With DFT-HSE06, we obtain for V3Cr2Ru [P4/mmm] (remark: doubtful: it includes the strain energy of another functional's geometry) a formation energy of 0.02 eV per atom.